Computed values

crystal & symmetry & theory & remark & total magnetic moment per atom [Bohr magnetons per atom] \\
\hline
rhombohedral ZrZn & R$\bar{3}$m & r2SCAN+rVV10 & - & 0.10 \\
K3LiBe7F18 & P-1 & r2SCAN meta-GGA & - & 0.00 \\
Tc3P & I-42m & r2SCAN meta-GGA & - & 0.00 \\
tetragonal CrGeWO$_6$ & P4$_2$nm & DFT (PBE) & - & 0.00 \\
monoclinic CuFeCl$_6$ & P2/c & r2SCAN+rVV10 & - & 0.62 \\
trigonal CsPbIO$_6$ & P312 & r2SCAN+rVV10 & - & 0.00 \\
MgNi2Si2 & I4/mmm & r2SCAN meta-GGA & - & 0.00 \\
U2PN2 & P-3m1 & r2SCAN meta-GGA & - & 0.60 \\
monoclinic Na$_5$Zr$_2$F$_{13}$ & C2/m & r2SCAN0 & - & 0.00 \\
Na2BaMnV2O8 & P-3 & r2SCAN meta-GGA & - & 0.00 \\
monoclinic Tl$_2$O$_3$ & P2$_1$ & r2SCAN meta-GGA & - & 0.00 \\
tetragonal La$_2$GdO$_4$Br & P4/mmm & r2SCAN+rVV10 & the magnetic order is undecided & 0.00 \\
cubic LaMgCo$_4$ & F$\bar{4}$3m & r2SCAN meta-GGA & - & 0.88 \\
orthorhombic Sn$_3$Br$_2$Cl$_4$ & Pnma & optB86b-vdW & - & 0.00 \\
MoF4 & Fmmm & r2SCAN+U & - & 0.00 \\
AgFeSe2 & Pmc21 & r2SCAN meta-GGA & - & 0.00 \\
trigonal ScBe$_2$C$_2$ & P$\bar{3}$m1 & DFT (PBE) & - & 0.00 \\
orthorhombic Cs$_3$Ta$_2$Te$_6$ & Amm2 & r2SCAN meta-GGA & - & 0.00 \\
Mn4FeGeSb2 & C2221 & r2SCAN meta-GGA & - & 2.21 \\
zavaritskite (BiOF) & P4/nmm & r2SCAN+D4 & - & 0.00 \\
NaAlSi & P4/nmm & r2SCANh & - & 0.00 \\
AlSeCl & Pmn21 & r2SCAN+rVV10 & - & 0.00 \\
triclinic Co$_2$F$_7$ & P$\bar{1}$ & r2SCAN+U & the magnetic order is undecided & 0.11 \\
monoclinic GeNBr & C2 & r2SCAN+rVV10 & - & 0.00 \\